DFT results

Q: What does r2SCAN meta-GGA give for the random-alloy phase of Ta0.25Cr0.75 (Im-3m, no. 229)?
A: The mean abs. μ_spin in Cr spheres is 2.34 μB and the mean abs. μ_spin in Ta spheres is 0.34 μB.

Q: What does r2SCAN meta-GGA give for the (01-12) facet of SrHfB2O6 (R-3, no. 148) (top layer O, then B, O, O and SrHf)?
A: The outward relaxation of surface O atoms relative to the slab center is -1.87 Å.

Task: estimate the r2SCAN+rVV10 with HSE06 band edges result for a thallium-on-selenium antisite defect in Tl3BSe3 (P21/m, no. 11) (atomic position 2e: 0.31, 0.25, 0.55) (remark: further charges may be stable).
Answer: zero-phonon line for electron capture in charge state +3 0.70 eV, Franck–Condon relaxation energy on electron trapping by the +3 charge state 0.41 eV, average vibrational quantum for electron capture by a centre of charge +3 9 meV, lower bound on the HR factor for electron capture at charge +3 46.2 and classical barrier for electron capture by multiphonon emission at a center of charge +3 0.05 eV

Q: What does r2SCAN meta-GGA give for the (11-20) facet of Chevrel-phase Mo6YbS8 (top layer a half layer of S, then a half layer of S and Mo)?
A: The direction-averaged surface stress (tensile positive) is 1.0 N/m.